First-principles data

compound, symmetry, case, functional, remark, result
Zr3Fe2Cu, Cmmm, +1% biaxial strain in the (001) plane, EAM (force field), -, average volume per atom 15.9 Å³/atom
Mo3C, Pnma, -, hybrid DFT (HSE06), -, density of electronic states g(E) within roughly 0.4 eV on either side of the Fermi level 0.391 states/eV per atom
Se6SnTi2, C2/m, -, vdW-DF-cx, doubtful: it includes the strain energy of another functional's geometry, heat of formation -0.88 eV atom⁻¹
Cu4P3Te4, P-1, -, PET-OMAD-S (machine-learned potential), -, heat of formation -0.01 eV atom⁻¹
AlB4Ti, P6/mmm, -3% (11-20) biaxial strain, DFT (r2SCAN), -, (11-20) out-of-plane strain 0.601 %
Mg3Y3ZnSi2, P-62m, -, PET-MAD-S 1.6 (machine-learned potential), -, K_0 65 GPa
F2HK, P63/mmc, at the lattice parameters of TlHF2, DFT (r2SCAN), -, Voigt–Reuss–Hill shear modulus 6.55 GPa; Young's modulus E in the Hill approximation 16.42 GPa; elastic stiffness c11 19.00 GPa; elastic stiffness c12 4.96 GPa; elastic stiffness c13 5.68 GPa
C6H16Ga2Cl4N2, P-1, -, r2SCAN+D3(BJ), -, harmonic average of the effective mass of holes over crystal directions 2.566 mₑ